{"formula": "orthorhombic ZrSi₄C₂Ge₃", "sg": "No. 44", "xc": "DFT-r2SCAN", "frequency of the lowest Γ-point optical mode (negative values denote imaginary frequencies) [cm^-1]": 87.25}
{"formula": "rhombohedral Li₂Hg₂PSb", "sg": "No. 160", "xc": "DFT-r2SCAN", "frequency of the lowest Γ-point optical mode (negative values denote imaginary frequencies) [cm^-1]": 27.14}
{"formula": "orthorhombic Nb₅Mn", "sg": "No. 65", "xc": "DFT-HSE06", "frequency of the lowest Γ-point optical mode (negative values denote imaginary frequencies) [cm^-1]": 120.5}
{"formula": "Mg2Cd2SeTe3", "sg": "Fmm2", "xc": "PET-OMAD-S (machine-learned potential)", "frequency of the lowest Γ-point optical mode (negative values denote imaginary frequencies) [cm^-1]": 38.00, "lattice thermal conductivity (κxx + κyy + κzz)/3 at 300 K [W/m·K]": 3.960, "isotopically pure lattice thermal conductivity κ_pure at 300 K, averaged over x, y and z [W/m·K]": 4.026}